First-principles data

compound  space group  method  result  measured
MoGeSi  P4/nmm  DFT (r2SCAN)  average volume per atom 14.3 Å^3/atom  -
Zr3Nb2Si3B  P63/mcm  DFT (r2SCAN)  D_calc 6.28 g cm⁻³; cohesive energy of the solid 6.46 eV/atom; N(E_F) 0.292 per eV per atom  -
CsSnF3  Cmcm  r2SCAN+rVV10  calculated band gap E_g 2.76 eV  -
NbS2Br2  C2/m  derived from perturbation theory for the dielectric response (r2SCAN)  in-plane optical anisotropy Δn 0.131  -
BaSeS  P-1  r2SCAN+rVV10  magnetization M 0.00 Bohr magnetons per atom  -
ScAlGe  I4/mmm  phonons alone in PBEsol, at 300 K  electron MFP at 300 K 7.1 nm  -
BaZn2P2  I4/mmm  DFT (r2SCAN)  D_calc 5.15 g cm⁻³; formation energy ΔE_cp relative to the most competing phases 25 meV per atom; cohesive energy of the solid 3.17 eV/atom  -
SnBr2  P-3m1  r2SCAN+rVV10  calculated band gap E_g 2.10 eV  SnBr2 (Pnma): band gap 3.4 eV
Li2AgBr2Cl  P-3m1  DFT (PBEsol)  PBEsol percentage of the other modes' thermal expansion cancelled at 300 K by phonons that stiffen on expansion 1 %; PBEsol adiabatic pressure derivative of temperature (∂T/∂p)_S at 300 K 19.8 K/GPa  -
PtBe12  I4/mmm  r2SCAN+rVV10  intraband plasma frequency maximised over crystal directions 5.11 eV; plasma frequency spread Δω_p (max − min) 1.45 eV  -
LaOsGe3  I4mm  r2SCAN with spin-orbit coupling  average band spin splitting at the Fermi energy calculated with r2SCAN 153 meV  -
La2AgSBr5  Cm  DFT (r2SCAN)  formation energy per atom -1.93 eV/atom  -